Simulation summary

compound  symmetry  system  theory  remark  result
In₄Fe₅Mn  P4/mmm  -  PBEsol  -  density of states within about 0.2 eV of the Fermi level 1.171 states/eV per atom; spin polarisation near the Fermi level -51.44 %; largest spin moment on one atom 2.186 μB
V3Te2Se4  Cm  -2% uniaxial strain along [010]  r²SCAN+D3(BJ)  -  longest distance from Te to its first shell of neighbours 2.770 Å; mean transverse strain 0.713 %
C₃₄H₄₄  P-1  pressure: 1.5 GPa  HSE06+D3  doubtful  mean electron effective mass 3.15 m_e
MgHg2Zn2Se5  C2221  -  PBEsol  -  formation energy -0.57 eV/atom
Mg₅SSeTe₃  R3m  -  MACE-MPA-0 (machine-learned potential)  -  lowest optical phonon at the zone centre (negative if imaginary) 26.47 cm⁻¹
GaRu₂V  P4₂/mmc  -  PET-MAD-S 1.6 (machine-learned potential)  -  bulk modulus 210 GPa
AuZnGa2  Cmcm  -  LDA  doubtful: it includes the strain energy of another functional's geometry  formation energy -0.12 eV/atom
ZrSn2S4Se2  Cm  +2.4% uniaxial strain along [010], other dimensions held  HSE06+D3  -  computed smallest direct gap 1.752 eV; hole mass (harmonic mean over directions) 0.465 m_e; energy relative to the unstrained cell 5.436 meV/atom; uniaxial stress, positive in tension 2.797 GPa